{"compound": "Ir (iridium)", "space_group": "Fm-3m, cubic", "system": "cadmium at a substitutional site", "method": "RPBE on r²SCAN geometries", "remark": "not checked against measurements", "solution energy of Cd relative to bulk Cd [eV]": 1.14}
{"compound": "Mo2C (molybdenum hemicarbide)", "space_group": "Pbcn, orthorhombic", "system": "palladium-for-molybdenum substitution", "method": "RPBE on r²SCAN geometries", "remark": "not checked against measurements", "solution energy of Pd relative to bulk Pd and bulk Mo [eV]": 1.51}
{"compound": "NbAl3 (niobium trialuminide)", "space_group": "I4/mmm, tetragonal", "system": "silver-for-aluminum substitution, most favorable crystallographically distinct site, rich conditions limited only by the pure elements or spontaneous vacancies, no other intermetallics or compounds included", "method": "PBEsol on r²SCAN geometries", "remark": "not checked against measurements", "solution energy of Ag under Nb-rich conditions, relative to bulk Ag [eV]": 0.29, "solution energy of Ag under Al-rich conditions, relative to bulk Ag [eV]": 0.86}
{"compound": "WN (tungsten mononitride)", "space_group": "Pm-3m, cubic", "system": "osmium-for-tungsten substitution, Δμi ≤ 0 and vacancy E_f ≥ 0 as the only bounds on the rich limits, no limits from other compounds", "method": "PBEsol on r²SCAN geometries", "remark": "not checked against measurements", "solution energy of Os under W-rich conditions, relative to bulk Os [eV]": 1.75, "solution energy of Os under N-rich conditions, relative to bulk Os [eV]": 0.66}